MgAl2O4 spinel: calculated and measured properties

### C44
| source | value | notes |
|---|---|---|
| LDA | 149 GPa | calculated |
| revPBE | 138 GPa | calculated |
| LAK | 159 GPa | calculated |
| optB86b-vdW | 144 GPa | calculated |
| r2SCAN | 154 GPa | calculated |
| SG4 | 142.1 GPa | calculated |
| PBE | 141 GPa | calculated |
| rVV10 | 141 GPa | calculated |
| vdW-DF2 | 144 GPa | calculated |
| PBEsol | 142 GPa | calculated |
| PBE0 | 154 GPa | calculated |
| r2SCAN0 | 162 GPa | calculated |
| PET-OMat-S (machine-learned potential) | 139.7 GPa | calculated |
| vdW-DF-cx | 142 GPa | calculated |
| expt. | 158.6 GPa | spinel, single crystal |
| expt. | 157.58 GPa | spinel, single crystal, 298 K |

### Bulk modulus
| source | value | notes |
|---|---|---|
| r2SCAN | 201 GPa | calculated |
| rVV10 | 181 GPa | calculated |
| SevenNet-l3i5 (machine-learned potential) | 182.3 GPa | calculated |
| HSE06 | 202 GPa | calculated |
| LAK | 203 GPa | calculated |
| PET-OMAD, Reuss's bound at 300 K, on a structure that the potential relaxed and DFT didn't | 178 GPa | calculated |
| PBE | 181 GPa | calculated |
| PBEsol | 190.4 GPa | calculated |
| optB86b-vdW | 189 GPa | calculated |
| optB88-vdW | 188 GPa | calculated |
| BLYP | 175 GPa | calculated |
| r2SCAN+D4 | 203 GPa | calculated |
| revPBE | 173 GPa | calculated |
| LDA | 203 GPa | calculated |
| expt. | 197 GPa | spinel |

### Grüneisen parameter at 300 K
| source | value | notes |
|---|---|---|
| a learned potential, quasi-harmonic to first order, on a structure that the potential relaxed and DFT didn't | 1.12 | calculated |
| r2SCAN | 1.15 | calculated |
| r2SCAN, quasi-harmonic to first order | 1.15 | calculated |
| expt. | 1.407 | spinel, single crystal, 298 K, thermodynamic, with Hill average bulk modulus |